First-principles data

Calculations on Ba substituting for Al in AlN with r2SCAN meta-GGA yield a distance from the Ba atom to its nearest neighbour, N (charge +2) of 2.33 Å, a displacement of the Ba atom from the lattice site (charge +2) of 0.03 Å, a distance from the Ba atom to its nearest neighbour, N (charge 0) of 2.34 Å, a displacement of the Ba atom from the lattice site (charge 0) of 0.18 Å, a distance from the Ba atom to its nearest neighbour, N (charge -1) of 2.40 Å and a displacement of the Ba atom from the lattice site (charge -1) of 0.14 Å.